DFT results

Compound, Space group, Functional, Cell volume per atom [Å³/atom]
ZrMo3N4, Cmmm, DFT-LDA, 10.1